Calculated properties

polar orthorhombic HfO<sub>2</sub> in Pca2<sub>1</sub>, O-Ti pair (O<sub>i</sub>–Ti<sub>Hf</sub>), charge +1, spin 1/2, about C1 symmetry, nucleus: O with 1 O at 1.31 Å, 1 Ti at 2.16 Å and 1 Hf at 2.22 Å, part of the defect and with the most spin; DD-PBE0 on HSE06 geometries (remark: this charge is never the stable one; the electron may be partly the host's own); Fermi contact hyperfine coupling a<sub>iso</sub> of ¹⁷O: -39.9 MHz; anisotropic part b of the ¹⁷O hyperfine interaction (A∥ = a<sub>iso</sub> + 2b): -88.4 MHz; integrated spin magnetization in the atom's Voronoi volume: 0.491 electrons
monoclinic ZrO2 in P21/c, In on Zr's site, charge +1, spin 1, about C1 symmetry, nucleus: O with 3 Zr at 2.10 to 2.17 Å and 1 O at 2.32 Å, 5.07 Å from the atom with the most spin; r²SCAN on HSE06 geometries (remark: a lower, rearranged state exists; in a test radical the isotropic part was over 25% off the all-electron value); Fermi contact hyperfine coupling a<sub>iso</sub> of ¹⁷O: -29.9 MHz; anisotropic part b of the ¹⁷O hyperfine interaction (A∥ = a<sub>iso</sub> + 2b): -24.5 MHz